First-principles data

| crystal | space group | system | method | remark | principal ¹⁰¹Ru hyperfine value (smallest in size) [MHz] | principal ¹⁰¹Ru hyperfine value (middle in size) [MHz] | principal ¹⁰¹Ru hyperfine value (largest in size) [MHz] | core-polarization part of the isotropic ¹⁰¹Ru hyperfine coupling [MHz] |
|---|---|---|---|---|---|---|---|---|
| wurtzite AlN | P63mc | Ru on Al's site, charge -2, spin 3/2, about C3v symmetry, nucleus: Ru with 4 N at 2.16 to 2.21 Å, part of the defect and with the most spin | HSE06 | transition-metal guests' couplings missed their lab check; the orbital term is left out, and may be large | 43.9 | 52.5 | 52.5 | 16.5 |